Simulation summary

Task: estimate the r2SCAN+rVV10 result for BaAgBiSe3 (P2_1/m).
Answer: field gradient Vzz (Ag) 2.55 ×10²¹ V/m², field gradient's asymmetry (Ag) 0.08, field gradient Vzz (Ba) 4.17 ×10²¹ V/m², field gradient's asymmetry (Ba) 0.46, quadrupole coupling size (Ba) 23.8 MHz and highest NQR line (Ba) 12.3 MHz

Task: estimate the DFT-r2SCAN result for ScCoRu2C (P4/mmm).
Answer: mean Bader basin volume (Sc) 9.7 Å³, mean Bader basin volume (Co) 11.8 Å³, mean Bader basin volume (Ru) 16.9 Å³ and mean Bader basin volume (C) 7.9 Å³

Q: What does DFT-r2SCAN give for BaCoAm2S5 (I4/mcm)?
A: The energy of formation is -1.77 eV per atom.

Q: What does DFT-r2SCAN give for SrTiPt2Zn (I-4m2)?
A: The states at the Fermi level is 0.88 per eV per atom.

Task: estimate the DFT-r2SCAN result for Al2(B3O7)(OH) (Pnma).
Answer: mean electron mass 0.62 electron masses

Task: estimate the DFT-r2SCAN result for ScCu4Zn4 (I4/mmm).
Answer: states at the Fermi level 0.35 per eV per atom

Task: estimate the DFT-r2SCAN result for K3ZnF6 (P2_1/c).
Answer: volume 16.3 Å³ per atom

Q: What does DFT-r2SCAN give for SrAu3Al4 (P4/mmm)?
A: The quadrupole coupling size (Al) is 3.12 MHz and the highest NQR line (Al) is 0.928 MHz.

Task: estimate the DFT-r2SCAN result for Na3U2PuN6 (C2/m).
Answer: computed least direct gap 0.37 eV and computed band gap with spin-orbit coupling 0.25 eV

Q: What does r2SCAN+U give for BaCuF4 (I4/mcm)?
A: The electrons per atom (filled shells, Ba 5p) is 5.9, the band centre from the valence band top (filled shells, Ba 5p) is -9.06 eV, the electrons per atom (filled shells, Cu 3d) is 9.1, the band centre from the valence band top (filled shells, Cu 3d) is -2.43 eV, the electrons per atom (filled shells, F 2p) is 5.8 and the band centre from the valence band top (filled shells, F 2p) is -2.08 eV.

Q: What does DFT-r2SCAN give for LaPt2Ga (Pnma)?
A: The states at the Fermi level is 0.38 per eV per atom.

Task: estimate the DFT-r2SCAN result for TiNbNi (Fmmm).
Answer: volume 15.1 Å³ per atom